First-principles data

half-Heusler titanium cobalt antimonide in F-43m / r²SCAN / volume per atom 16.7 Å³/atom
Ga4SiTe4 in I-4 / HSEsol / clamped-ion dielectric permittivity ε(∞) 9.89 / lowest zone-centre optical mode frequency 69 cm^-1 / max. Gamma-point phonon frequency (incl. LO/TO splitting) 390 cm^-1
Ca3Bi2O8 in I41/a / r²SCAN / ΔH_f -2.07 eV atom⁻¹
GaAlSi6As2 in R3m / TASK / calculated energy band gap 1.00 eV
As2Te2Se in R-3m / HSE06+D3 / volume per atom 26.6 Å³/atom
MgAs2P2 in P41212, temperature: 900, bands: hse06, carriers: electrons, doping: 19 / r²SCAN's bands fitted to HSE06's (with spin-orbit coupling) / HSE06+SOC band gap of the bands used 1.89 eV
Hg8S in P-62m / r²SCAN+rVV10 / ΔH_f 0.05 eV atom⁻¹
ScAlO3 in P63mc / r²SCAN / ΔH_f -3.55 eV atom⁻¹
K3Ta3O6(BO3)2 in P-62m / r²SCAN / magnetic moment per atom 0.00 Bohr magnetons per atom
LiCoPd2Be14 in P3m1 / r²SCAN / volume per atom 8.8 Å³/atom
Ta6O in P-1 / r²SCAN / volume per atom 16.3 Å³/atom
tellurium dioxide (TeO2) in Pnma, (001) slab / r²SCAN / surface energy σ 0.11 J/m2
cubic copper oxyselenite / r²SCAN+U / ΔH_f -0.86 eV atom⁻¹
Sr3Hg3Sb4 in I-43d / r²SCAN / magnetic moment per atom 0.00 Bohr magnetons per atom
wurtzite beryllium selenide / r²SCAN / ΔH_f -0.93 eV atom⁻¹
TiWMoO8 in P21 / r²SCAN+rVV10 / ΔH_f -2.51 eV atom⁻¹
CsTi2SbO6 in P21/m / r²SCAN / volume per atom 19.1 Å³/atom
CdZnSi2P4 in I-4, carriers: holes, per-atom: 0.1 / r²SCAN / ω_log (r2SCAN, 0.1 holes/atom) 19.2 meV
CsZnP in Cmcm / HSE / calculated energy band gap 1.59 eV
NaLi11Ag6BiSb5 in P-4m2 / r²SCAN / ΔH_f -0.48 eV atom⁻¹
ZnSiSe3 in I-42d / HSE / calculated minimum direct energy gap 3.14 eV
NbSbO5 in Imma / HSE / calculated minimum direct energy gap 3.79 eV / calculated band gap with SOC 3.53 eV / calculated density 5.16 g/cm^3 / energy above the convex hull of competing phases 19 meV/atom
titanium nitride iodide (TiNI) in Pmmn, temperature: 300 / Boltzmann equation in PET-MAD, on a structure that the potential relaxed and DFT didn't / κ_C/(κ_P + κ_C) at 300 K (phonon BTE, ML potential) 1.00 % / relative contribution of four-phonon processes to the scattering of heat-carrying modes at 300 K, from the Boltzmann transport equation with a machine-learned potential 10.0 % / κ-weighted median phonon MFP (MLIP, BTE, 300 K) 30.9 nm / a-axis lattice thermal conductivity at 300 K (BTE, machine-learned potential) 14.63 W/m·K / κ_lat along the b axis at 300 K from the phonon Boltzmann equation with a machine-learned potential 15.14 W/m·K / κ_L,c(300 K) from MLIP + phonon BTE 1.30 W/m·K
Si3As2O9 in P-62c / r²SCAN / ΔH_f -2.34 eV atom⁻¹
YSb3S6 in Pmn21 / TASK / calculated difference between the minimum direct gap and the fundamental gap with the TASK functional 0.06 eV
Ca3CdO4 in I4/mmm / DD-r²SCANH with spin-orbit coupling / DD-r²SCANH direct–fundamental gap difference E_g,dir − E_g 0.85 eV
spinel magnesium orthosilicate (100) surface / r²SCAN / surface energy σ 1.61 J/m2
NiPtO3 in C2/m / Boltzmann equation in r²SCAN+U / relative contribution of phonon coherences to the lattice thermal conductivity at 300 K (BTE, r2SCAN+U) 1.56 % / average phonon linewidth-to-frequency ratio at 300 K from the Boltzmann transport equation with r2SCAN+U 1.32 %
YAl3O6 in C2/c / r²SCAN / ΔH_f -3.45 eV atom⁻¹
ScCo4Cd in F-43m / r²SCAN / calculated energy band gap 0.00 eV
CsBi in P212121 / r²SCAN+rVV10 / volume per atom 49.3 Å³/atom
Ca4SnTe5 in P4/nmm / r²SCAN+rVV10 / magnetic moment per atom 0.00 Bohr magnetons per atom